Calculated properties

- ordered Na0.5Li0.5VSe1.5S0.5 [C2/m, monoclinic], +1.5% biaxial strain parallel to (001): HSE06 calculated E_gap 0.70 eV
- Pb2H2Cl4 [P21/c]: LDA (remark: doubtful: it includes the strain energy of another functional's geometry) heat of formation -0.67 eV per atom
- CaBi2NbO6 [R3, rhombohedral]: SevenNet-0 (machine-learned potential) (remark: doubtful: it relaxed to a cell whose proportions differ from the given one's by over 8%) V/N 15.1 Å³ per atom
- Mg3Cd3S4Se2 [P3m1, trigonal]: HSE06 calculated E_gap 2.36 eV